{"compound": "In₉Pd₅Co", "space_group": "P31m", "system": "double counting: fixed, kelvin: 600", "method": "PBEsol+DMFT at 600 K with a fixed double counting", "magnetic-ion contribution to the states at the poorer edge of the DMFT gap (0 if there is no gap or a wide band sets it) [%]": 0.00}
{"compound": "LiMn2O4", "space_group": "P4332", "system": "double counting: following, bands: pbesol, kelvin: 600", "method": "PBEsol+DMFT at 600 K", "magnetic-ion contribution to the states at the poorer edge of the DMFT gap (0 if there is no gap or a wide band sets it) [%]": 26}